Calculated properties

Task: estimate the GGA-PBE result for PbAs₂Sb₂O₉ [I4/mmm].
Answer: volume 15.4 Å³/atom